First-principles data

Within ωB97M-V/SMD//B3LYP-D4, the first transition state in the aqueous cleavage of the Ti-O bond of TiF3-OSi(OH)3 (a cluster model of a silicate of Ti) by H2O2 (keeping its O-O bond) (3 further explicit waters, etchant at 1 mol/L, a path on which the metal first binds the new group; at this point: Ti-O forms) is found to have a Ti-O Wiberg bond order (bond to the leaving group) of 1, an intrinsic atomic orbital (IAO) charge on the Ti center of 1.65 e, an IAO partial charge of the leaving oxygen atom of -0.86 e and a Wiberg bond index (WBI) for the incipient Ti–O bond of 0.04.